Computed values

Formula, Symmetry, System, Functional, Energy relative to the unstrained cell [meV/atom], "Mean in-plane stress, positive in tension [GPa]"
wurtzite ZnS, P63mc, +2% biaxial strain in the (0001) plane, PBEsol+D3(BJ), 6.748, 3.109